When substitutional O on the C site near the SiO2/4H-SiC(11-20) interface (Δz = 2.5 Å into 4H-SiC from interface 1) is calculated with HISS (remark: one site in one model; the same calculation in HSE06 missed its lab check), the trap energy ET − EV for the +2/+1 transition, with EV of 4H-SiC is 0.05 eV and the trap energy ET − EV for the +1/0 transition, with EV of 4H-SiC is 1.74 eV.